First-principles data

* tetragonal spinel ZnMn2O4, uniaxial [001] strain of -2.4%: GGA-PBEsol (remark: not the ground state) mean transverse strain 0.703 %
* ScAlN2 in P3m1, +3.6% uniaxial strain along [11-20]: GGA-PBE mean transverse strain -1.362 %
* MAX-phase V2GaN, uniaxial [0001] strain of +1%: GGA-PBE mean transverse strain -0.379 %
* ordered ZnSe0.5Te0.5 in R3m, #160, uniaxial [0001] strain of -2%: GGA-PBEsol mean transverse strain 0.514 %
* NiAgCu2 in R3m, #160, uniaxial [0001] strain of +2%: GGA-PBE mean transverse strain -0.507 %
* Al4ZrC4 in P-3m1, #164, uniaxial [1-100] strain of -2%: GGA-PBE mean transverse strain 0.468 %
* SnPb2S3 in I4/mmm, +0.75% uniaxial strain along [001]: GGA-PBE mean transverse strain -0.079 %
* BiSbTe3 in R3m, #160, uniaxial [1-100] strain of +0.75%: PBE+D3(BJ) mean transverse strain -0.239 %
* W4MoN5 in P-6m2, -0.5% uniaxial strain along [0001]: r²SCAN mean transverse strain 0.166 %
* InBi in P4/nmm, -1.2% uniaxial strain along [001]: GGA-PBE mean transverse strain 0.341 %
* Na2Pd3Ni3Ge4 in P6/mmm, #191, uniaxial [0001] strain of +1%: GGA-PBE mean transverse strain -0.436 %
* Co2Cu2Al in Imm2, #44, uniaxial [100] strain of -1%: GGA-PBEsol (remark: doubtful) mean transverse strain 0.329 %
* Ga2CS in R3m, #160, uniaxial [0001] strain of +2%: GGA-PBEsol mean transverse strain -0.239 %
* Ba2ZrTiO6 in P4/mmm, #123, uniaxial [001] strain of +1%: r²SCAN mean transverse strain -0.228 %
* zinc-blende CuCl in F-43m, +3% uniaxial strain along [110]: GGA-PBE (remark: doubtful) mean transverse strain -1.171 %
* FePdNi2 in R3m, #160, uniaxial [0001] strain of -2%: r²SCAN mean transverse strain 0.582 %